Computed values

r2SCAN run on GaN (P63mc) with Be on 1.39% of the Ga sites (6.1×10²⁰ cm⁻³), periodic array of neutral dopants, at the undoped r2SCAN lattice, no spin-orbit coupling (remark: not checked against measurements) finished: Ω_cell × rms hole–dopant matrix element Mkk′ for k and k′ 0.40 Å⁻¹ apart at 0.08 eV from the band edge = 45 eV Å³
TASK on r2SCAN geometries run on In-substituted SiGe (F-43m, 1.56% In occupancy on the Ge site, 3.7×10²⁰ cm⁻³), ordered alloy, periodic dopants in charge state q = 0, undoped lattice parameters from r2SCAN, w/o SOC (remark: not checked against measurements) finished: Ω_cell × rms hole–dopant matrix element Mkk′ for k and k′ 0.49 Å⁻¹ apart at 0.26 eV from the band edge = 76 eV Å³
r2SCAN on r2SCAN+rVV10 geometries run on P-doped 2H-WS2 (P63/mmc) with 2.08% of S sites substituted (7.7×10²⁰ cm⁻³), neutral dopants periodically arranged in the layered bulk, cell fixed to the undoped r2SCAN+rVV10 one, spin-orbit interaction omitted (remark: not checked against measurements) finished: Ω_cell × rms hole–dopant matrix element Mkk′ for k and k′ 0.66 Å⁻¹ apart at 0.67 eV from the band edge = 99 eV Å³
r2SCAN on r2SCAN+rVV10 geometries run on As-doped 2H-WS2 (P63/mmc) with 1% of S sites substituted (3.7×10²⁰ cm⁻³), neutral dopants periodically arranged in the layered bulk, cell fixed to the undoped r2SCAN+rVV10 one, spin-orbit interaction omitted (remark: not checked against measurements) finished: Ω_cell × rms hole–dopant matrix element Mkk′ for k and k′ 0.46 Å⁻¹ apart at 0.34 eV from the band edge = 93 eV Å³
r2SCAN run on cubic SiC (3C, F-43m) doped with 4.5×10²⁰ cm⁻³ Al (0.926% of the Si sites), non-SOC calculation, ordered array of neutral impurities, host at its undoped r2SCAN lattice constants (remark: not checked against measurements) finished: Ω_cell × rms hole–dopant matrix element Mkk′ for k and k′ 0.48 Å⁻¹ apart at 0.05 eV from the band edge = 51 eV Å³
LAK on r2SCAN geometries run on Si (Fd-3m) with B on 0.463% of the Si sites (2.3×10²⁰ cm⁻³), periodic array of neutral dopants, at the undoped r2SCAN lattice, no spin-orbit coupling (remark: not checked against measurements) finished: Ω_cell × rms hole–dopant matrix element Mkk′ for k and k′ 0.39 Å⁻¹ apart at 0.12 eV from the band edge = 47 eV Å³
TASK on r2SCAN geometries run on GaAs (F-43m) with Mg on 1.56% of the Ga sites (3.4×10²⁰ cm⁻³), periodic array of neutral dopants, at the undoped r2SCAN lattice, no spin-orbit coupling (remark: not checked against measurements) finished: Ω_cell × rms hole–dopant matrix element Mkk′ for k and k′ 0.48 Å⁻¹ apart at 0.20 eV from the band edge = 32 eV Å³